Calculations on calciborite (CaB₂O₄) with r2SCAN, of the electrons alone, at long wavelengths yield a birefringence Δn of 0.084 and an index of refraction of 1.661.